First-principles data

indium aluminum phosphide InAl2P3 in Immm by MS0 => volume 18 Å³ per atom
Ti2MnVPt4 intermetallic in Cmmm by AM05 (remark: doubtful: it includes the strain energy of another functional's geometry) => formation energy -0.7 eV per atom
sodium lithium magnesium sulfide NaLiMgS2 in P3m1 by MS1 => volume 19 Å³ per atom
NaAsCO in R-3 by DFT-r2SCAN (remark: doubtful: two programs disagree under PBEsol) => volume 18 Å³ per atom
Au2GeTe3 in Imm2 by DFT-PBEsol => elastic Debye temperature 154.5 K
titanium tantalum tungsten silicide TiTaW2Si2 in Fmm2 by DFT-HSE06 => computed band gap 0.0 eV
ScIrGa2 intermetallic in Cmcm by optB88-vdW => density of states within about 0.2 eV of the Fermi level 0.615 states/eV per atom
ordered In0.5Ga0.5As0.75Sb0.25 in P3m1 by r2SCAN50 => volume 26 Å³ per atom